When the (001) surface of Ti2GaAl4Ge (C2/m) is calculated with DFT-r2SCAN, the specific surface energy is 1.64 J m⁻².